Computed values

PBEsol gives hafnium zirconium titanium silicide (HfZrTi2Si4) (Pmmm) a DOS near EF (about ±0.2 eV) of 0.538 states/eV per atom.

LDA (VWN) gives tantalum tungsten carbide (Ta4WC5) (I4/m) (uniaxial strain ε = +3% along [001]) a DOS near EF (about ±0.2 eV) of 0.366 states/eV per atom.

RPBE predicts that FeSn2 (P4/mmm) has a DOS near EF (about ±0.2 eV) of 0.566 states/eV per atom, an average band velocity magnitude at EF of 3.429 10⁵ m/s, a spin polarization ratio near the Fermi energy of -37.93 % and a largest on-site spin moment of 1.901 Bohr magnetons. In the lab, FeSn2 (C16 (CuAl2 type), I4/mcm) shows an ordered moment of 1.64 μB (for Fe, 5 K).

LDA gives Sb2IrCoO6 (P4mm) a DOS near EF (about ±0.2 eV) of 0.561 states/eV per atom, a spin polarization ratio near the Fermi energy of -36.79 % and a largest on-site spin moment of 1.310 Bohr magnetons.

revPBE gives nickel copper antimonide (Ni3Cu3Sb2) (Pmm2) a DOS near EF (about ±0.2 eV) of 0.527 states/eV per atom.

revTPSS gives chromium aluminum tin carbide (Cr4AlSnC2) (P-6m2) a DOS near EF (about ±0.2 eV) of 0.881 states/eV per atom, a spin polarization ratio near the Fermi energy of -14.77 % and a largest on-site spin moment of 0.778 Bohr magnetons.

r2SCAN+D4 gives hcp rubidium a DOS near EF (about ±0.2 eV) of 0.824 states/eV per atom, an average band velocity magnitude at EF of 7.976 10⁵ m/s and a total energy with respect to the I41/amd structure of -59.15 meV atom⁻¹.

r2SCAN predicts that TaMo intermetallic (Cmmm) (in the WMo lattice) has a DOS near EF (about ±0.2 eV) of 0.643 states/eV per atom and an average band velocity magnitude at EF of 7.192 10⁵ m/s.

LDA gives Ag2CuAl (P3m1) (at 2.5 GPa) a DOS near EF (about ±0.2 eV) of 0.213 states/eV per atom and an average band velocity magnitude at EF of 9.777 10⁵ m/s.

r2SCAN gives HgZnSTe (P4/mmm) a DOS near EF (about ±0.2 eV) of 0.303 states/eV per atom and an average band velocity magnitude at EF of 7.893 10⁵ m/s.

r2SCAN+rVV10 gives Cd2SnSeTe2 (P3m1) a DOS near EF (about ±0.2 eV) of 0.115 states/eV per atom.

LDA predicts that PbSi2CGe2 (P3m1) (biaxial ε∥ = -1.6%, (0001) plane) has a DOS near EF (about ±0.2 eV) of 0.289 states/eV per atom.

PBE gives delta′-NbN (P63/mmc) a DOS near EF (about ±0.2 eV) of 0.315 states/eV per atom.

LDA predicts that a nanosheet of tantalum tungsten sulfide (TaWS4) (both in-plane lattice constants changed by -3%) has a DOS near EF (about ±0.2 eV) of 0.534 states/eV per atom, a ΔE vs. the undeformed cell of 30.76 meV atom⁻¹ and an average in-plane stress (tensile positive) of -5.625 N/m.

revTPSS predicts that Ir2PtNi intermetallic (Pmmm) has a DOS near EF (about ±0.2 eV) of 1.264 states/eV per atom and an average band velocity magnitude at EF of 3.052 10⁵ m/s.

PBEsol predicts that hafnium titanium molybdenum nitride (Hf2TiMoN4) (P4mm) has a DOS near EF (about ±0.2 eV) of 0.493 states/eV per atom.